When Cs12Ag6F19 (space group P1) is calculated with HSE06 hybrid DFT, the magnetic moment is 0.03 Bohr magnetons per atom. When FeCrF6 (space group R-3) is calculated with PBE0, the magnetic moment is 0.25 Bohr magnetons per atom. We ran r2SCAN meta-GGA on MgTi2Sn (space group P42/mmc) and found that its magnetic moment is 0.10 Bohr magnetons per atom. We ran r2SCAN meta-GGA on Ti4Ru7Sn4 (space group P-43m) and found that its magnetic moment is 0.00 Bohr magnetons per atom.